DFT results

YScP (I4/mmm)
functional: r2SCAN meta-GGA
permittivity at 633 nm (ε1): 3.9
permittivity at 633 nm (ε2): 10

CsGeP (P63mc, No. 186)
functional: r²SCAN+rVV10
mean electron effective mass: 0.42 electron masses

La3Mn2Si2N3 (I4/mmm, No. 139)
functional: r2SCAN meta-GGA
electrons per atom (filled shells, La 5d): 1.6
band centre from the Fermi level (filled shells, La 5d): -2.70 eV
electrons per atom (filled shells, La 4f): 0.2
band centre from the Fermi level (filled shells, La 4f): -2.13 eV
electrons per atom (filled shells, Mn 3d): 5.8
band centre from the Fermi level (filled shells, Mn 3d): -2.30 eV

Ca5Au2Sn (I4/mcm, No. 140)
functional: r2SCAN meta-GGA
absorption of a small sphere in water (400 to 700 nm): 31 μm²/μm³
absorption of a small sphere in water (700 to 1350 nm): 9.2 μm²/μm³

pyrite-type PdN2 (Pa-3, No. 205)
functional: r2SCAN meta-GGA
mean Bader basin volume (Pd): 14.0 Å³
mean Bader basin volume (N): 8.9 Å³

Rh2GaAs (P21/c, No. 14)
functional: r2SCAN meta-GGA
formation energy: -0.58 eV per atom

La2Pd3P (Fmmm, No. 69)
functional: r2SCAN meta-GGA
states at the Fermi level per eV per atom of its element (La 5d): 0.40
states at the Fermi level per eV per atom of its element (La 4f): 0.048
states at the Fermi level per eV per atom of its element (Pd 4d): 0.14
states at the Fermi level per eV per atom of its element (P 3p): 0.25

HfV3Ga2N2 (P3m1)
functional: r2SCAN meta-GGA
nearest neighbours (V–N): 2.01 Å
nearest neighbours (Hf–N): 2.20 Å
nearest neighbours (V–Ga): 2.69 Å